First-principles data

* NiV3Ta2 in #166, neutral missing Ta atom, 24-site supercell, all Δμ = 0 relative to the elemental phases: DFT-r2SCAN ΔE_f 4.43 eV